1. ALD surface step NH₃* + F* → NH₂* + HF* on Mo(110) with 10.7 nm⁻² of preadsorbed F, surface cell area 1.12 nm²: optB88-vdW//rev-vdW-DF2 (remark: the same calculation in rev-vdW-DF2 missed its lab check on clean surfaces' barriers; an adsorbed state may be short-lived; the layer has a lower arrangement that the search missed; the layer rearranges into a higher form than its reference, and a lower one may exist) reverse reaction barrier with respect to separately adsorbed products 0.40 eV